| Compound | System | Theory | Remark | log10(k∞/s⁻¹) at 200 °C | log10(k∞/s⁻¹) at 300 °C | log10(k∞/s⁻¹) at 400 °C |
|---|---|---|---|---|---|---|
| the gas-phase reaction Sb(OiPr)3 → Sb(OH)(OiPr)2 + propene | - | transition-state theory on ωB97M(2)//PBE0-D3(BJ) | not checked against measurements | -13.5 | -8.8 | -5.4 |
| gas-phase reaction ZnCl(NHtBu) → ZnCl(NH2) + Me2C=CH2 | - | transition-state theory on PBE0-D3(BJ) | not checked against measurements | -16.1 | -11.0 | -7.4 |
| gas-phase reaction Si(NHiPr)(OMe)3 → Si(NH2)(OMe)3 + propene | - | transition-state theory on PBE0-D3(BJ) | not checked against measurements | -19.7 | -14.0 | -9.9 |
| gas-phase reaction InH2(NEtMe) → InH + HNEtMe | - | transition-state theory on ωB97M-V//PBE0-D3(BJ) | not checked against measurements | -9.3 | -5.4 | -2.6 |
| gas-phase reaction BH2(vinyl) → BH3 + C2H2 | - | transition-state theory on ωB97M(2)//ωB97M-V | not checked against measurements; the saddle lies below the separated products | -6.6 | -3.1 | -0.7 |
| gas-phase reaction Ti(OMe)3(OtBu) → Ti(OH)(OMe)3 + Me2C=CH2 | - | transition-state theory on CCSD(T)//PBE0-D3(BJ) | not checked against measurements | -12.3 | -7.7 | -4.5 |
| the gas-phase reaction In(nPr)3 → InH(nPr)2 + propene | - | transition-state theory on ωB97M-V//PBE0-D3(BJ) | not checked against measurements | -2.4 | 0.4 | 2.5 |
| the gas-phase reaction Ge(NHMe)4 → GeH(NHMe)3 + HN=CH2 | - | transition-state theory on ωB97M-V//PBE0-D3(BJ) | not checked against measurements | -21.5 | -15.5 | -11.3 |
| the gas-phase reaction TeH(OEt) → TeH(OH) + C2H4 | - | transition-state theory on PBE0-D3(BJ) | not checked against measurements | -12.3 | -7.7 | -4.5 |
| gas-phase reaction Ta(NtBu)(NMe2)3 → Ta(NtBu)H(NMe2)2 + MeN=CH2 | - | transition-state theory on PBE0-D3(BJ) | not checked against measurements; the saddle lies below the separated products | -8.4 | -4.6 | -1.9 |
| gas-phase reaction PH2(NiPr2) → PH2(NHiPr) + propene | - | transition-state theory on PBE0-D3(BJ) | not checked against measurements | -17.2 | -11.8 | -8.0 |
| gas-phase reaction Ta(nBu)Cl4 → TaHCl4 + C4H8 | C4H8: 1-butene | transition-state theory on ωB97M(2)//PBE0-D3(BJ) | not checked against measurements; the saddle lies below the separated products | 3.1 | 4.9 | 6.1 |
| the gas-phase reaction SnH3(OiPr) → SnH2 + iPrOH | - | transition-state theory on ωB97M(2)//PBE0-D3(BJ) | not checked against measurements | -8.7 | -4.9 | -2.2 |
| gas-phase reaction Cu(OiPr) → CuH + Me2CO | - | transition-state theory on ωB97M(2)//PBE0-D3(BJ) | not checked against measurements | 2.0 | 4.0 | 5.4 |
| gas-phase reaction WO2HI → WO2 + HI | - | transition-state theory on ωB97M-V//PBE0-D3(BJ) | not checked against measurements; the saddle lies below the separated products; spin-contaminated | -22.8 | -16.0 | -11.1 |
| gas-phase reaction BH2(OiPr) → BH2(OH) + propene | - | transition-state theory on ωB97M-V//PBE0-D3(BJ) | not checked against measurements | -13.9 | -8.9 | -5.4 |